## Sb₃Te (R-3m, rhombohedral)
r2SCAN+rVV10 results
colour CIELAB (L*): 97
colour CIELAB (a*): 0.00
colour CIELAB (b*): 0.00
colour CIELAB (C*): 0.00

## Rb₂Cu₂ZrSe₄ (C2/m, monoclinic)
r2SCAN+rVV10 results
colour CIELAB (L*): 61
colour CIELAB (a*): 4
colour CIELAB (b*): 9
colour CIELAB (C*): 10

## Y₆CN₂S₂ (C2/m, monoclinic)
r²SCAN results
colour CIELAB (L*): 62
colour CIELAB (a*): -1
colour CIELAB (b*): 11
colour CIELAB (C*): 11

## ScPd₈Bi₂ (Immm, orthorhombic)
r²SCAN results
colour CIELAB (L*): 80
colour CIELAB (a*): 0.00
colour CIELAB (b*): 4
colour CIELAB (C*): 4